First-principles data

RbCu2ZrCl8 (P-1) by r2SCAN+rVV10 => calculated electronic band gap 0.5 eV
C11H16BrClNOPt (P-1) by r2SCAN+rVV10 => calculated electronic band gap 2.6 eV
SrYPd2 (P4/mmm) by r2SCAN => calculated electronic band gap 0.0 eV
AgHfGeO5 (C2/c) by HSE06 => calculated electronic band gap 2.1 eV
FrKAuSb (P2_1/m) by r2SCAN+rVV10 => calculated electronic band gap 0.8 eV
Ca2Pd3Al9 (C2/c) by r2SCAN => calculated electronic band gap 0.0 eV
dithionitronium hexafluoroarsenate ((NS2)(AsF6)) (C2/m) by HSE06 => calculated electronic band gap 3.3 eV
Ni6PdPt3 (P2_1/m) by HSE06 => calculated electronic band gap 0.0 eV